With B3LYP, we obtain for Ga_Al in In2AlBP4 (Amm2, #38) (1 of 4 replaced) a computed widest DOS gap near the Fermi level E_F of 1.397 eV and a computed E_gap (HOMO-LUMO) of 1.397 eV.
With rVV10, we obtain for Cl_C in 3R graphite (C) (1 of 64 replaced) (remark: doubtful: the cell's symmetry or starting geometry may have kept it from a lower structure) a substitutional energy of 8.16 eV.
Calculations on the (010) Ca2NiCuSn4 surface (Amm2, #38) (10.9 Å thick layer) with BEEF-vdW yield an E_vac − E_F of 3.97 eV.
With r²SCAN+rVV10+SOC, we obtain for a free-standing 2D crystal of Hf4ZrS4Se6 (Cm, #8) (2-layer stack) an ionization potential (IP) of 5.99 eV.
With GGA-PBEsol, we obtain for neutral Vac_Pt (site 3 of 5) in Ti3MnPt12 (P4/mmm, #123) (calculated in a cell of 32 atoms) an average outward movement of the atoms coordinating the defect site of -0.036 Å and a largest host-atom relaxation distance of 0.063 Å.
With mBEEF, we obtain for Pb_Ni in HfNi2Si2 (I4/mmm, #139) (doped with 25% lead) an electronic DOS in a window of about ±0.4 eV centered on the Fermi energy of 0.342 states/eV per atom.
Calculations on Mn_Cd in stannite Cu2CdGeTe4 (1 of 5 replaced) with GGA-PBEsol yield a substitutional energy of 0.93 eV.
With DD-r²SCANH, we obtain for neutral Vac_As (site 2 of 4) in Ga5AlAs4Sb2 (Pmm2, #25) (calculated in a cell of 24 atoms) a computed widest DOS gap near the Fermi level E_F of 0.216 eV and a computed E_gap (HOMO-LUMO) of 0.000 eV.
Calculations on IrNiO4 (P2/c, #13) with GGA-PBEsol (remark: doubtful) yield a bulk modulus B of 215 GPa.
Calculations on neutral Vac_S (site 1 of 6) in Cd2Zn5S6Se (R3m, #160) (calculated in a cell of 42 atoms) with r²SCAN yield an average outward movement of the atoms coordinating the defect site of -0.204 Å and a largest host-atom relaxation distance of 0.603 Å.
Calculations on the (010) surface of AuCuF6 (P21/c) (8.3 Å film) with GGA-PBEsol yield a computed band gap of 0.00 eV.
With GGA-PBEsol, we obtain for Pt_Ta in fergusonite LuTaO4 (C2/c, #15) (1 of 4 replaced) a total spin moment m_s of the cell of 0.999 μ_B and a maximum site-projected spin moment of 0.363 μ_B.
With r²SCAN+SOC, we obtain for W_Mo in TiTaMoRu (F-43m, #216) (1 of 8 replaced) a substitutional energy of 0.46 eV.
With r²SCAN, we obtain for Cr_Mn in MnFeCo3Ni3 (Pmmm, #47) (1 of 4 replaced) (remark: doubtful) an electronic DOS in a window of about ±0.4 eV centered on the Fermi energy of 0.726 states/eV per atom, a spin polarization around the Fermi energy of -55.05 %, a total spin moment m_s of the cell of 47.81 μ_B and a maximum site-projected spin moment of 3.530 μ_B.
With r²SCAN+D3(BJ), we obtain for a free-standing 2D crystal of Pt3PdS8 (R-3m, #166) (1 monolayer) an energy of cleavage of 0.37 J/m^2.
With GGA-PBEsol, we obtain for In substituting for Si in TiNb2Si2 (P4/mbm) (1 in 12) an electronic DOS in a window of about ±0.4 eV centered on the Fermi energy of 0.375 states/eV per atom.